DFT results

Pca2₁ ZrO2 with 6.25% Gd on cation sites, compensated by vacancies on 1.56% of O sites ((111) thin film, in-plane biaxial strain -2%, one Zr30Gd2O63 quasirandom supercell, homogeneous ferroelectric switching with the path passing through the tetragonal polymorph) was studied in DFT-PBEsol (remark: not checked against measurements; the polar phase is strongly distorted), where its energy barrier to polarisation reversal, ΔEb equals 31.8 meV per formula unit, its reaction energy of polarization switching, E_final − E_initial, without dopant rearrangement equals 22.6 meV per formula unit and its half of the polarisation reversal 2P_s along the c-axis equals 43.1 μC/cm2.